{"compound": "AlGaAc2O6", "space_group": "P2_1/m", "method": "HSE06", "computed bandgap energy [eV]": 5.11}